Computed values

Formula; Symmetry; System; observed; Theory; Remark; Result
tetragonal BaMg₂LaFe; P4/mmm, #123; (001) plane strained biaxially by -2%; -; HSE06; -; DOS within ~0.2 eV of EF 0.487 states/eV per atom
trigonal Na₂MnF₆; P-31m, #162; ferromagnetic; -; PBEsol+U; -; magnetization M 0.33 Bohr magnetons per atom
monoclinic V₃SnO₈; P2, #3; -; -; MGGAC; -; theoretical energy gap 0.00 eV
cubic LiZrRhPb; F-43m, #216; -; -; HSE06; -; E_form -0.72 eV per atom
rhombohedral Nb₃Ru₄Zn; R-3m, #166; -; -; r2SCAN; -; E_form -0.37 eV per atom
monoclinic FeCo₂Ge₄; C2/m, #12; -; -; PBEsol+DMFT; -; "largest local d moment surviving at long times in the paramagnet 0.289 μB; maximum instantaneous local moment of a d shell 1.648 μB; effective mass enhancement 1.569"
ZrTiCo2; P42/mmc; -; -; r2SCAN; -; mean atomic volume 14.9 Å³/atom
rutile SnO2; P42/mnm; -; band gap 3.7 eV (n-type); GW (G₀W₀@HSE06); -; theoretical energy gap 3.55 eV
orthorhombic CrCo₅; Cmmm, #65; -; -; MACE-MPA-0 (machine-learned potential); -; mean atomic volume 10.8 Å³/atom
trigonal Ru₃PtNi₂; P3m1, #156; -; -; PBEsol; doubtful; "MAE (positive for easy axis) 0.060 meV/atom; MAE density (easy axis if positive) 0.749 MJ/m³"
trirutile Li₂TiF₆; -; at a pressure of 3 GPa; -; GW (G₀W₀@HSE06); -; theoretical energy gap 9.63 eV
K2Ge2Se5; P21/c; -; -; PBEsol+D3; doubtful: it includes the strain energy of another functional's geometry; E_form -0.66 eV per atom
monoclinic HfZrMo₄O₁₆; C2/m, #12; uniaxially strained by +3% along [100]; -; DD-r2SCANH; -; theoretical direct gap Eg,dir 5.480 eV
tetragonal Mg₅RhCu; P4/mmm, #123; -; -; LDA; -; E_form -0.13 eV per atom
rhombohedral Ga₃N₂As; R32, #155; -; -; TASK; -; theoretical direct gap Eg,dir 2.850 eV
rhombohedral Ca₂Ni₆GaC; R-3m, #166; -; -; r2SCAN; -; E_form -0.25 eV per atom